Calculated properties

compound; system; functional; r(H–C) for the bond being formed [Å]; Mayer bond order (MBO) of the H–C bond being formed
the transition state of the gas-phase protolysis Nb(CH3)3Cl2 + HCOOH → Nb(HCOO)(CH3)2Cl2 + CH4; singlet path; ωB97X-D3(BJ); 1.47; 0.34
transition state of the gas-phase protolysis Co(EtCp)2 + CH3OH → Co(CH3O)(EtCp) + EtCpH; "quartet path; EtCpH: 1-ethylcyclopentadiene"; ωB97X-D3(BJ); 1.31; 0.57